Q: What does HSE give for ScPO4 [Cmcm]?
A: The maximum directional lattice thermal conductivity κ_lat at T = 300 K (BTE with HSE06 force constants) is 11.47 W/m-K.

Q: What does r²SCAN+rVV10 give for Sc₃SnO [P4/mbm]?
A: The formation energy from the elements is -1.68 eV atom⁻¹.

Task: estimate the r²SCAN result for ZnCr₅Se₈ [C2/m].
Answer: shear modulus μ 32 GPa and Young's modulus 84 GPa

Q: What does HSE give for MgBeS₂ [I-42d]?
A: The V/N is 18.1 Å3/atom.